First-principles data

Crystal & Symmetry & System & Functional & Remark & Highest stable charge state [e] & Lowest stable charge state [e] \\
\hline
CuAu-ordered GaAlAs2 & P-4m2, #115 & Ru_Ga center, ordered alloy & DD-RSH-CAM & - & 1 & -2 \\
indium monoantimonide & - & Si_i center & r²SCAN+rVV10 with HSE06 band edges & a lower state may be missing; this method missed its lab check & 2 & 0.00 \\
rutile titanium(IV) oxide & P42/mnm, #136 & Ru_i center & HSE06 & a lower state may be missing; a further charge may be stable; this method missed its lab check & 6 & 0.00 \\
GeSi3 & P-4m2, #115 & Ir_Ge center, ordered alloy & HSE06 & this method missed its lab check & 1 & -1 \\